Computed values

formula  space group  system  functional  remark  surface formation energy [J/m²]
NpCu₂Ge₂  I4/mmm  (100) slab, 8.0-Å-thick slab  MACE-MPA-0 (machine-learned potential)  -  1.34
Y3Pt2AuZn3  P-62m  (10-10) surface, 18.9 Å film  PBEsol  -  1.63
Ge3SiC  Cm  (010) surface, 7.3 Å film  r2SCAN  -  1.09
SrCuGaN  P4/nmm  (100) surface, 11.2 Å film  rev-vdW-DF2  doubtful: it includes the strain energy of another functional's geometry  1.10
iron tetraboride  Pnnm  (001) slab, 9.0-Å-thick slab  r2SCAN  doubtful: it includes the strain energy of another functional's geometry  2.57
YZnAsO  R3̄m  (112̄0) slab, 3.9-Å-thick slab  HSE06  -  0.76
Ta₃WMn₂  P4/mmm  (110) slab, 8.7-Å-thick slab  r2SCAN  -  3.12
Mg2Au3Bi  P4/mmm  (101) surface, 9.5 Å film  r2SCAN+SOC  doubtful: it includes the strain energy of another functional's geometry  0.89